Simulation summary

We ran r2SCAN+rVV10 on MgCoO₂ (Pmn2₁) (remark: not the ground state; doubtful: it includes the strain energy of another functional's geometry) and found that its energy of formation is -1.9 eV/atom.